Calculated properties

According to LDA, the (001) surface of orthorhombic CsMnO4 [Pnma] (11.9 Å film) (remark: doubtful: it includes the strain energy of another functional's geometry) has an E_surf of 0.16 J/m².
According to GAM, a (100)-oriented surface of cobalt distannide [I4/mcm] (film 9.4 angstroms in thickness) has a DOS near EF (about ±0.2 eV) of 0.755 states/eV per atom.
According to HSE06, a (110)-oriented surface of IrRh [Pmmn] (film 4.4 angstroms in thickness) has a calculated E_gap of 0.00 eV.
At the PBEsol level, neutral V_Rh in CaMnRhP2 [I-4m2] (25-atom supercell) shows a DOS near EF (about ±0.4 eV) of 0.619 states/eV per atom.
According to mBEEF, Mg2SeTe [P4/mmm] has a CBM effective mass of 0.26 m0.
According to r2SCAN+D4, a neutral Sr interstitial in SrAg3Ga2 [P6/mmm] (36-atom cell, from the pure elements) has an energy of formation of 2.14 eV.
According to r2SCAN+SOC, a (110)-oriented surface of Pd5Au4Bi [P4/mmm] (film 4.7 angstroms in thickness) (remark: doubtful: it includes the strain energy of another functional's geometry) has an E_surf of 0.98 J/m².
According to PBEsol, the (110) surface of Sc5PdGa4 [P4/mmm] (7.0 Å film) has a DOS near EF (about ±0.2 eV) of 1.180 states/eV per atom.
According to r2SCAN, MgRhSi2 [Cmcm] has an enthalpy of formation of -0.52 eV atom⁻¹.
According to PBEsol+SOC, a (100)-oriented surface of UIr2Si2 [P4/nmm] (film 8.1 angstroms in thickness) (remark: not the ground state) has an E_surf of 2.09 J/m².
According to EV93, Ta substituting for Cr in CrF5 [Pbcm] (1 in 4) has a net μ_spin per cell of 3.001 μ_B and a largest atomic spin magnetic moment of 0.969 μ_B.
At the HSE06 level, N_O (site 2 of 6) in MgScTaO5 [Amm2] (1 out of 30) shows a substitution energy E_sub of 5.41 eV.
At the optB88-vdW level, Hg_Au (site 1 of 2) in Au3Ag12Cu [P4/mmm] (1 out of 6) (remark: doubtful: it includes the strain energy of another functional's geometry) shows a substitution energy E_sub of 0.28 eV.
At the r2SCAN+rVV10 level, a (110)-oriented surface of magnesium sulphate [I41/amd] (film 9.3 angstroms in thickness) shows an ionization potential (IP) of 8.28 eV.
According to HISS, Zr5Ag [P4/mmm] has a DOS near EF (about ±0.2 eV) of 0.814 states/eV per atom.
According to TASK, a (110)-oriented surface of fluorite neptunium(IV) oxide (film 9.4 angstroms in thickness) has a largest atomic spin magnetic moment of 3.234 μ_B.